Computed values

Calculations on Ta₅Rh(110) surface (space group No. 123) (9.2-Å-thick slab) with MS-B86bl (remark: doubtful: it includes the strain energy of another functional's geometry) yield a γ_surf of 2.6 J/m2. Calculations on pyrite-type GeN₂(110) surface (5.0-Å-thick slab) with TPSS yield a work function of 5.0 eV. Calculations on D03 Ta₃W(110) surface (9.2-Å-thick slab) with optB88-vdW yield a work function of 5.0 eV. With r²SCAN, we obtain for the (010) surface of MoSi3C4 (space group Cm) (4.6 Å film) a γ_surf of 2.2 J/m2.